First-principles data

Tl2Fe2Cl7 in Cm / r²SCAN+U+rVV10 / nearest neighbours (Fe–Cl) 2.20 Å / nearest neighbours (Tl–Cl) 3.10 Å
Y4PtSe2S in P2/m / DFT (r2SCAN) / reflectance (450 nm) 26 % / reflectance (550 nm) 27 % / reflectance (633 nm) 26 % / reflectance (650 nm) 28 %
NiTiTaO6 in P4_2nm / r²SCAN+U / Curie Weiss temperature 9.0 K
ScCrO2Br2 in Pmm2 / r²SCAN+U+rVV10 / volume 18.8 Å³/atom
Sr18Co12O35 in P1 / r²SCAN+U / effective density of valence states at 300 K 1.5e+20 per cm³ / distance to the next valence band of its spin 0.26 eV / distance to the valence top of the other spin 0.11 eV
NaAgIn2S4 in I-4 / r²SCAN+rVV10 / electrons per atom (filled shells, Ag 4d) 9.9 / band centre from the valence band top (filled shells, Ag 4d) -2.51 eV / electrons per atom (filled shells, In 5s) 0.9 / band centre from the valence band top (filled shells, In 5s) -6.37 eV / electrons per atom (filled shells, In 5p) 1.5 / electrons per atom (filled shells, S 3p) 4.8
BaSrRh2Ge2 in P4mm / r²SCAN+rVV10 / shear modulus 24.3 GPa / Young's modulus 58.7 GPa / Poisson ratio 0.21 / density 6.00 g/cm³ / hydrostatic bulk modulus 23.7 GPa / universal anisotropy index 3.5
CaCo2Mn4O12 in P1 / r²SCAN+U+rVV10 / elastic constant (C44) 20.2 GPa / elastic constant (C55) 19.6 GPa / elastic constant (C66) 130 GPa / elastic constant (C14) 0.6 GPa / elastic constant (C15) -3.5 GPa / elastic constant (C16) -0.9 GPa